Computed values

1. Sc2NiGa3 [P3m1]: PBEsol (remark: without LO-TO splitting) highest zone-center phonon 257 cm⁻¹
2. InAl2As3 [Imm2], -1.2% biaxial strain in the (001) plane: GFN1-xTB (tight binding) volume 22.6 Å³ per atom
3. Sc2SbBi [P63/mmc], at 4 GPa: r2SCAN change in volume -5.251 %
4. Hf5Cr [Cmmm]: r2SCAN lowest optical phonon at the zone centre (negative if imaginary) -82.36 cm⁻¹
5. Sr6SnSiNF [F-43m]: GW (G₀W₀@r²SCAN) computed band gap 0.45 eV
6. CaS₃ (calcium trisulfide) [Aea2]: r2SCAN density 2.526 g/cm³, mean distance to the nearest neighbour 2.275 Å, lattice constant a 6.721 Å, lattice constant b 7.790 Å, lattice constant c 6.845 Å, mean distance from S to its nearest neighbour 2.072 Å
7. ZrCo2P2 [P-3m1], +3% uniaxial strain along [11-20], other dimensions held: PBEsol density of states within about 0.2 eV of the Fermi level 0.845 states/eV per atom, energy relative to the unstrained cell 10.78 meV/atom, uniaxial stress, positive in tension 8.237 GPa
8. LuSbO₄ [Cmmm]: PET-OMAD-S (machine-learned potential) volume 13.0 Å³ per atom
9. trirutile zinc tantalate, +3% uniaxial strain along [001]: TASK computed band gap 4.00 eV; vs lab value: unstrained ZnTa2O6 (Pbcn): band gap 4.36 eV
10. CuCN (copper(I) cyanide) [P6mm]: r²SCAN+D3(BJ) (remark: doubtful: it relaxed to a cell whose proportions differ from the given one's by over 8%) volume 14.8 Å³ per atom
11. Na₂Al₂S₃Se [C2]: HSE06 computed band gap 4.43 eV
12. NbWV₄ [F4̄3m], on the lattice of MnWV4: LDA+SOC density of states within about 0.2 eV of the Fermi level 0.607 states/eV per atom